Calculations on InAlGa2Se2S2 (No. 8) with PET-OMat-S+D3(BJ) (machine-learned potential) yield a volume per atom of 24.0 A^3/atom.
Calculations on ZrAg2Cl6 (No. 148) with hybrid DFT (HSE06) yield a ΔH_f of -1.36 eV atom⁻¹.
With DFT (LDA), we obtain for a Cd dopant on an Al site (4-fold site) in AlLa (No. 63) (12.5% Cd doping) an electronic density of states near the Fermi level (within about 0.4 eV) of 0.723 states/eV per atom.
Calculations on an In3Pd2PtY3(10-10) slab (No. 189) (6.6 Å slab) with DFT (r2SCAN) (remark: doubtful) yield an electronic density of states near the Fermi level (within about 0.2 eV) of 0.727 states/eV per atom.
Calculations on a neutral missing Pt atom (site 1 of 4) in BiPt9Hf2 (No. 123) (24-site supercell) with hybrid DFT (HSE06) yield an electronic density of states near the Fermi level (within about 0.4 eV) of 0.289 states/eV per atom.
Calculations on an In3AuYb3Ge2(10-10) slab (No. 189) (6.3 Å slab) with DFT (PBEsol) yield an electronic density of states near the Fermi level (within about 0.2 eV) of 2.913 states/eV per atom.
With DFT (PBEsol), we obtain for an In dopant on a Sn site (next to 2 Ge and 2 Sn) in Sn2Ge3 (No. 5) (1-in-12 replacement) an electronic density of states near the Fermi level (within about 0.4 eV) of 0.166 states/eV per atom.
With DFT (r2SCAN), we obtain for Sc5ZrSb6 (C2/m) a ΔH_f of -1.08 eV atom⁻¹.
With DFT (r2SCAN), we obtain for a neutral missing Mg atom in ZnCdMgS3 (No. 8) (36-site supercell) an avg. 1NN radial relaxation around the defect (+ outward, − inward) of 0.000 Å and a greatest distance moved by any host atom of 0.088 Å.
With DFT (PBEsol), we obtain for a ZrScN2(11-20) slab (No. 166) (9.6 Å slab) a specific surface energy of 3.06 J m-2.
Calculations on a CdCu2SiS2Se2(110) slab (No. 42) (13.9 Å slab) with BEEF-vdW yield a valence band maximum below the vacuum level of 5.72 eV.
Calculations on Al2Ga2P3As (No. 6) with DFT (r2SCAN) yield an a-axis lattice constant of 6.755 Å, a cell length b of 3.901 Å and a c-axis length of 6.756 Å.
With DFT (PBEsol), we obtain for SnGaAg2Sr (No. 44) (remark: without LO-TO splitting) a top zone-centre optical mode of 205 cm^-1.
With hybrid DFT (HSE06), we obtain for a NiCo2(001) slab (No. 141) (20.7 Å slab) (remark: doubtful: it includes the strain energy of another functional's geometry) a specific surface energy of 0.96 J m-2.
Calculations on an In2MgPo4(101) slab (No. 121) (11.4 Å slab) with hybrid DFT (HSE06) yield an EA of 4.18 eV.
Calculations on a NiSc3C4(100) slab (No. 71) (8.5 Å slab) with r²SCAN+rVV10 yield an E_vac − E_F of 3.97 eV.
Calculations on Mg substituting for Mn (site 1 of 2) in BiInMn2O6 (R3) (1 in 8) with hybrid DFT (HSE06) (remark: doubtful: it includes the strain energy of another functional's geometry) yield a substitutional energy of -1.36 eV.
With DFT (r2SCAN), we obtain for a neutral native Ta interstitial in TaYGe (No. 139) (30-site supercell) a greatest distance moved by any host atom of 1.877 Å.
Calculations on a neutral O interstitial in SnGaMg14 (No. 123) (32-site supercell) with LAK yield an electronic density of states near the Fermi level (within about 0.4 eV) of 0.357 states/eV per atom.
With r²SCAN+D3(BJ), we obtain for a nanosheet of Fe3GeTe2 (No. 194) (number of layers: 2) an average nearest-neighbour interatomic distance of 2.455 Å, a z_max − z_min of the atomic positions of 13.47 Å and an average layer-to-layer distance of 8.250 Å.
With HISS, we obtain for Fe2BaSi2 (No. 139) an electronic density of states near the Fermi level (within about 0.2 eV) of 0.395 states/eV per atom.
With PBEsol+DMFT, we obtain for Pd7Fe (No. 225) a largest persistent d-electron local moment in the paramagnet of 3.174 μ_B and a max. d-shell μ_inst of 3.262 μ_B.
Calculations on AgH4WNS4 (No. 82) with mBJ yield a 50th-percentile optical transition energy of 5.236 eV.
With optPBE-vdW, we obtain for AgYSSe (No. 4) a directionally averaged hole effective mass (harmonic mean) of 0.546 m_0, a Voigt–Reuss–Hill shear modulus of 27.88 GPa, a VRH Young's modulus of 72.29 GPa, a ν_VRH of 0.296 and a longitudinal wave speed c_L in a polycrystal of 4.220 km s⁻¹.
With DFT (r2SCAN), we obtain for a Pt2YbB(11-20) slab (No. 180) (8.9 Å slab) a specific surface energy of 1.73 J m-2.
With r²SCAN+SOC, we obtain for BiSn2Ba3O9 (No. 164) an electronic density of states near the Fermi level (within about 0.4 eV) of 0.086 states/eV per atom.
Calculations on W2Mo4Si3 (No. 5) with DFT (r2SCAN) yield a ΔH_f of 0.38 eV atom⁻¹.
Calculations on OsLi3O4 (No. 12) with DFT (PBEsol) (remark: not the ground state; without LO-TO splitting) yield a top zone-centre optical mode of 721 cm^-1.
Calculations on Al2Ga2TeSeS2 (Cm) with rev-vdW-DF2 yield a volume per atom of 24.9 A^3/atom.
With DFT (PBEsol), we obtain for a Co6ZrSi6(10-11) slab (No. 191) (3.7 Å slab) an average nearest-neighbour interatomic distance of 2.281 Å, a height difference between the highest and lowest nuclei in the film of 2.686 Å and a shortest interatomic distance of 2.238 Å.
With DFT (r2SCAN), we obtain for Ga substituting for As (4-fold site) in BaCo6As4 (I4/mmm) (1 in 16) an a-axis lattice constant of 3.796 Å, a c-axis length of 23.78 Å, an average nearest-neighbor distance at the 4-coordinate dopant site of 2.320 Å and a relative variation of the volume per atom of 0.125 %.
With revTPSS, we obtain for a neutral native Mg interstitial in Sn5Pd2Mg4 (No. 10) (supercell size: 33 atoms, reference: pure elements) (remark: doubtful: it includes the strain energy of another functional's geometry) an E_f of 0.75 eV.